Calculated properties

r2SCAN+rVV10 run on alpha-tetraphosphorus tetrasulfide finished: NN P–S separation = 2.11 Å
r2SCAN+rVV10 run on monoclinic LaErPdTe3 [P21/m, No. 11] finished: NN Pd–Te separation = 2.71 Å, NN Er–Te separation = 2.92 Å, NN La–Te separation = 3.17 Å
r2SCAN run on tetragonal BaBi2Al4O12 [I4/m, No. 87] finished: NN Al–O separation = 1.87 Å, NN Bi–O separation = 2.06 Å, NN Ba–O separation = 2.76 Å
r2SCAN+rVV10 run on WF6 [Pnma] finished: NN W–F separation = 1.84 Å